First-principles data

Calculations on AlMe2Cl adsorbed on amorphous SiO2 with 4.1 OH per nm² (undissociated, 0.69 molecules/nm²) with HSE06-D3//r2SCAN+rVV10 (remark: the same calculation in r2SCAN+rVV10 missed its lab check; one small patch, and a learned potential made the glass; the surface is metastable, as it has a lower form) yield an E(adsorbate/surface) − E(surface) − ½E([AlMe2Cl]2) of -0.84 eV.
Calculations on the reaction GaH(g) → GaH* (adsorption of a growth species) on H-covered GaN(0001)-2×2 with N adatoms (1.05 nm² cell) with RPBE//r2SCAN+rVV10 (remark: not checked against measurements; a bond of the slab itself opens) yield an energy of adsorption (negative when energetically favourable) of -1.69 eV.